r²SCAN gives Sc5SbSe4 (space group Immm) a N(E_F) including spin-orbit coupling of 0.57 per eV per atom. r²SCAN predicts that SrAuIn₆ (space group P4/mmm) (remark: metallic, and in good metals electrons carry most of the heat) has a Pugh ratio (K/G) of 3.30, a longitudinal speed of sound of 3.04 km/s, a shear wave velocity of 1.41 km/s, a Debye velocity of 1.59 km/s, a Debye temperature (Θ_D) of 158 K and a minimum lattice thermal conductivity of 0.36 W/(m K). r²SCAN gives TbMn₂Ge₂ (space group I4/mmm) a max. spin moment in a sphere (excl. 4f moments) of 3.53 Bohr magnetons. r2SCAN with spin–orbit coupling gives KZnGaBr₄ (space group P2₁/m) a SOC-induced valence-band spin splitting of 0.00 meV, a linear spin-splitting coefficient for holes of 0.00 eV Å, a spin-orbit-induced spin splitting in the conduction band of 0.00 meV and a conduction band spin splitting parameter α_c of 0.00 eV Å. r²SCAN gives BaPdAgIn (space group R3m) a closest Pd–In contact distance of 2.75 Å, a closest Ag–In contact distance of 2.84 Å and a closest Ba–Pd contact distance of 3.24 Å. r²SCAN predicts that V₂GeN (space group P6₃/mmc) has a magnitude of the Ge quadrupole coupling constant of 91.7 MHz, a highest-frequency Ge NQR line of 15.3 MHz, a main component V_zz of the EFG tensor at N of 0.07 ×10²¹ V/m², a η of the EFG at N of 0.00, a magnitude of the N quadrupole coupling constant of 0.033 MHz and a highest-frequency N NQR line of 0.025 MHz. r²SCAN gives Ag4MnSe4 (space group I-42m) a main component V_zz of the EFG tensor at Mn of -0.93 ×10²¹ V/m², a η of the EFG at Mn of 0.00, a magnitude of the Mn quadrupole coupling constant of 7.39 MHz, a highest-frequency Mn NQR line of 2.22 MHz, a main component V_zz of the EFG tensor at Se of 5.13 ×10²¹ V/m² and a η of the EFG at Se of 0.09. r²SCAN gives PbSbO₂Br (space group Cmcm) a splitting of the top two valence bands of 0.05 eV. r2SCAN+rVV10 gives C₁₆H₁₀Cl₄O₆Zn (space group P1̄) a Pugh ratio (K/G) of 2.48, a longitudinal speed of sound of 3.49 km/s, a shear wave velocity of 1.79 km/s, a Debye velocity of 2.00 km/s, a Debye temperature (Θ_D) of 263 K and a minimum lattice thermal conductivity of 0.76 W/(m K). r²SCAN predicts that Y₄ScAl₅ (space group P4/mmm) has an atomic volume of 22.5 Å³ per atom. r2SCAN shifted to the HSE06 gap gives Ac₂ClF₅ (space group Immm) a n(0) of 1.62, an ion-clamped dielectric constant of 2.61, an index of refraction at 589 nm of 1.63, a long-wavelength refractive-index anisotropy of 0.037, a birefringence Δn at 589 nm of 0.040 and an Abbe's number of 69. r2SCAN+rVV10 gives C₁₅H₁₃N₃O₂ (space group P1̄) a second-order elastic constant C24 of -0.3 GPa, a second-order elastic constant C25 of -0.8 GPa, a second-order elastic constant C26 of 1.7 GPa, a second-order elastic constant C34 of -5.9 GPa, a second-order elastic constant C35 of -1.4 GPa and a second-order elastic constant C36 of 1.8 GPa.